Calculated properties

- tetragonal CsAuCl3 perovskite in I4/mmm: GGA-PBE ΔH_f -1.1 eV per atom
- skutterudite CoAs3 in Im-3: GGA-PBEsol ΔH_f -0.4 eV per atom
- KBO2 in R-3c: PET-MAD (a learned potential that was trained on r²SCAN), at its own relaxed structure and not DFT's ΔH_f -2.5 eV per atom; vs experiment: formation enthalpy -994.96 kJ/mol, or -2.578 eV/atom (298 K)
- orthorhombic calcium tin oxide (CaSnO3) in Pnma: revPBE+D3 ΔH_f -2.3 eV per atom